First-principles data

PET-MAD-S 1.6+D3(BJ) (machine-learned potential) gives β-InSe an atomic volume of 29 Å3/atom.

PBEsol gives a sheet of GeMoO3 (remark: doubtful) a D(E) averaged from about 0.4 eV below to about 0.4 eV above EF of 0.452 states/eV per atom.

LDA (VWN) gives TiNbCN (space group I-4m2) (remark: doubtful: it includes the strain energy of another functional's geometry) an energy of mixing ΔE_mix (reference states: TiNbN2 and TiNbC2, both in space group P4/mmm) of -28.55 meV atom⁻¹.

r2SCAN gives TiHfN (space group #65) a D(E) averaged from about 0.4 eV below to about 0.4 eV above EF of 0.437 states/eV per atom.

LDA gives Sn6Ge8Si5C (space group #6) a ΔEf of 0.2 eV/atom.

LDA predicts that ordered In4Se2.75S0.25 (space group #6) has an average distance from Se to its 3 nearest neighbors of 2.708 Å and an average distance from S to its 3 nearest neighbors of 2.622 Å.

PBEsol+U gives the point defect N_{C} (next to 1 Al and 3 V) in VAlC2 (space group #186) (x_N = 6.25%) (remark: doubtful) a calculated width of the largest electronic gap close to EF of 0.486 eV.

PBE gives hexagonal Ta5Si3 (space group #193) a D(E) averaged from about 0.4 eV below to about 0.4 eV above EF of 0.616 states/eV per atom.